Computed values

[vdW-DF-cx] W-Mo compound WMo (space group Cmmm, No. 65), (100) surface, 7.9 Å film (remark: doubtful: it includes the strain energy of another functional's geometry): surface energy γ = 4.3 J/m²
[SevenNet-l3i5 (machine-learned potential)] tungsten molybdenum silicide (WMoSi4) (space group Cmmm, No. 65), (100) surface, 9.0 Å film: surface energy γ = 1.6 J/m²